Within hybrid DFT (HSE06), HfMgNa2Te4 [P2/m] is found to have a computed electronic band gap of 0.9 eV.